Simulation summary

interstitial F in amorphous In-Ga-Zn oxide (In:Ga:Zn = 1:1:4), at a site where it rests at charge -1 as a fluoride ion, with F bonded to Ga at 2.00 Å, Zn at 2.14 Å, Zn at 2.50 Å, Fermi level at the conduction band minimum, against ½F2 by r²SCAN (remark: a learned potential made the glass; not checked against measurements; one site in one model) => formation energy (charge -1) -3.05 eV
CO2 adsorbate on TiN(111) capped with a saturated NH layer in place of the next N layer, molecular adsorbate, areal density 1.08 nm⁻² by rev-vdW-DF2 (remark: not checked against measurements; an idealized termination; at best metastable, as a reacted form is lower in r2SCAN+rVV10) => adsorption energy (negative if bound) -0.15 eV
surface reaction Co(CH3CH(CH2)NC(CH3)NCH(CH3)CH3)_ads → Co_ads + CH3CH(CH2)NC(CH3)NCH(CH3)CH3_ads on Co(0001) by harmonic transition-state theory on optB88-vdW//rev-vdW-DF2 (remark: the same calculation in rev-vdW-DF2 missed its lab check on barriers) => log10 of the forward rate constant in s⁻¹ (200 °C) 2.2, log10 of the forward rate constant in s⁻¹ (300 °C) 3.9, log10 of the forward rate constant in s⁻¹ (400 °C) 5.2, log10 of the backward rate constant in s⁻¹ (300 °C, per site at unit coverages) 4.9
interstitial O in non-crystalline In-Ga oxide of metal ratio In:Ga = 3:1, Fermi level at the CBM, chemical potential set by ½O2, site forming a peroxide-type O–O dimer in the 0 charge state, with In neighbors at 2.23 and 2.24 Å from one atom and 2.07 and 2.17 Å from the other by DD-PBE0 (remark: a learned potential made the glass; not checked against measurements, and a related check on crystals missed; one site in one model) => formation energy (charge 0) 0.84 eV, formation energy (charge -2) -1.16 eV